Computed values

When Hf3TiCN2 (I4mm) is calculated with hybrid DFT (HSE06), the formation energy is -1.31 eV per atom.

We ran PET-OMAD-S (machine-learned potential) on rock-salt InN (Fm-3m) (-0.5% uniaxial strain along [111]) and found that its energy relative to the unstrained cell is 0.297 meV/atom and its uniaxial stress, positive in tension is -1.491 GPa.

When HfSn<sub>3</sub>S<sub>8</sub> (P2, No. 3) is calculated with WC (remark: doubtful: it includes the strain energy of another functional's geometry), the energy of mixing from SnS2 and HfS2 in the Pbcn structure is 3.899 meV/atom.

When RuPt (P4/mmm, No. 123) is calculated with DFT (r2SCAN), the density is 17.08 g/cm³, the mean distance to the nearest neighbour is 2.718 Å, the mean distance from Pt to its 12 nearest neighbours is 2.730 Å and the mean distance from Ru to its 12 nearest neighbours is 2.730 Å.

We ran HSEsol on Pt<sub>4</sub>ZnCuAl<sub>2</sub> (Cmmm, No. 65) and found that its bulk modulus is 221 GPa.

We ran hybrid DFT (HSE06) on Zr<sub>2</sub>TiZn (P4<sub>2</sub>/mmc, No. 131) (using the Zr<sub>2</sub>TiAu cell parameters) and found that its computed band gap is 0.00 eV.

When ordered In<sub>0.4</sub>Al<sub>0.6</sub>As<sub>0.4</sub>Sb<sub>0.6</sub> (Imm2, No. 44) is calculated with DFT (PBEsol), the lowest optical phonon at the zone centre (negative if imaginary) is 36.74 cm⁻¹.

We ran PET-OMat-S (machine-learned potential) on C49 zirconium disilicide (P = 6 GPa) and found that its lowest optical phonon at the zone centre (negative if imaginary) is 162.3 cm⁻¹.

When TiVMoTe<sub>6</sub> (Cm, No. 8) is calculated with hybrid DFT (HSE06), the computed band gap is 0.00 eV.

We ran DFT (PBEsol) on BeCdO2 (I-42d) (at 6 GPa) and found that its lowest optical phonon at the zone centre (negative if imaginary) is 120.2 cm⁻¹, its mean lattice thermal conductivity at 300 K is 8.963 W/(m K), its lattice thermal conductivity across the c axis at 300 K is 9.255 W/(m K), its lattice thermal conductivity along the c axis at 300 K is 8.379 W/(m K) and its mean lattice thermal conductivity at 300 K with a single isotope of each element is 9.206 W/(m K).

We ran DFT (PBEsol) on HfTiLi (P4/nmm, No. 129) and found that its lowest optical phonon at the zone centre (negative if imaginary) is 55.95 cm⁻¹.

We ran DFT (PBEsol) on ordered CuGaSe<sub>1.5</sub>Te<sub>0.5</sub> (C2, No. 5) (strained +3.6% in shear between [100] and [010]) and found that its energy relative to the unstrained cell is 3.685 meV/atom and its shear stress is 1.441 GPa.

We ran LAK on NbMoCuAl<sub>3</sub> (R3m, No. 160) and found that its density of states within about 0.2 eV of the Fermi level is 0.295 states/eV per atom.

When NbRuSi (P4/nmm, No. 129) is calculated with DFT (PBEsol), the lowest optical phonon at the zone centre (negative if imaginary) is 140.6 cm⁻¹, the resistivity from phonons at 300 K (in the basal plane) is 27.40 μΩ cm, the resistivity from phonons at 300 K (along c) is 77.10 μΩ cm, the electron-phonon coupling constant λ is 0.553 and the electrons' mean free path at 300 K is 3.407 nm.

When Mn<sub>3</sub>FeAg<sub>2</sub>Al<sub>6</sub> (I4mm, No. 107) is calculated with DFT (PBEsol), the formation energy is -0.21 eV per atom.

When Nb<sub>2</sub>BAs (P6<sub>3</sub>/mmc, No. 194) is calculated with PET-OMAD-S (machine-learned potential), the formation energy is -0.74 eV per atom.

When BeHg<sub>2</sub>ZnTe<sub>4</sub> (R3m, No. 160) ((10-10) biaxial strain, ε = +2.4%) is calculated with evGW0@r2SCAN, the computed smallest direct gap is 0.534 eV.

We ran HSE12 on LaYCo (Immm) and found that its computed band gap is 0.00 eV.

We ran DFT-LDA on β-indium(II) selenide (+1% uniaxial deformation along [1-100]) and found that its volume is 27.9 Å³ per atom.

When Si<sub>3</sub>C (C2/m, No. 12) ((001) biaxial strain, ε = -1.5%) is calculated with hybrid DFT (HSE06), the computed band gap is 0.00 eV.

When KInS2 (P3m1) is calculated with AM05, the formation energy is -0.87 eV per atom.

We ran r2SCAN0 on InGa<sub>5</sub>Sb<sub>6</sub> (R3, No. 146) ((0001) biaxial strain, ε = +1%) and found that its computed band gap is 1.21 eV.

When LaCo<sub>2</sub>SiGe (I4mm, No. 107) is calculated with PET-OMat-S (machine-learned potential), the shear modulus (Hill average) is 62.19 GPa, the Young's modulus (Hill average) is 156.4 GPa, the elastic constant C11 is 196.4 GPa, the elastic constant C12 is 64.33 GPa, the elastic constant C13 is 82.99 GPa and the elastic constant C33 is 126.6 GPa.

When CsLiZnS2 (I-4m2) is calculated with PBEsol+D3(BJ), the highest zone-centre vibration of the computed cell is 468.0 cm⁻¹.

When sodium metagallate (R-3m, No. 166) is calculated with r2SCAN-L, the formation energy is -1.66 eV per atom.

We ran revPBE0 on Mn3ZnS2Te2 (Pm) (+1.2% shear strain between [001] and [010]) and found that its net magnetic moment is 0.00 μB per atom.

We ran PET-OMAD-S (machine-learned potential) on ordered Sc<sub>0.75</sub>Al<sub>0.25</sub>N (Pm-3m, No. 221) (-1.5% uniaxial deformation along [001]) and found that its energy relative to the unstrained cell is 2.949 meV/atom and its uniaxial stress, positive in tension is -6.099 GPa.

We ran GLLB-SC on ordered Mg<sub>0.5</sub>Zn<sub>0.5</sub>O (R3m, No. 160) ((0001) biaxial strain, ε = -2%) and found that its mean electron effective mass is 0.34 electron masses.

When A15 Cr<sub>3</sub>Ge ((111) biaxial strain, ε = -4.5%) is calculated with DFT-LDA, the density of states within about 0.2 eV of the Fermi level is 0.729 states/eV per atom.

When ordered Ba<sub>0.5</sub>Sr<sub>0.5</sub>Li<sub>2</sub> (Immm, No. 71) is calculated with r2SCAN+rVV10, the density of states within about 0.2 eV of the Fermi level is 0.698 states/eV per atom.

We ran MACE-MPA-0 (machine-learned potential) on Mo2RuNi (Pmmm) and found that its shear modulus (Hill average) is 92.00 GPa, its Young's modulus (Hill average) is 244.9 GPa, its energy relative to the P4/mmm structure is 11.73 meV/atom, its Poisson's ratio (Hill average) is 0.331, its longitudinal speed of sound in a polycrystal is 5.906 km/s and its transverse speed of sound in a polycrystal is 2.970 km/s.

When beta-stannous telluride (-1.5% uniaxial deformation along [001]) is calculated with DFT (r2SCAN), the energy relative to the unstrained cell is 3.421 meV/atom and the uniaxial stress, positive in tension is -2.135 GPa.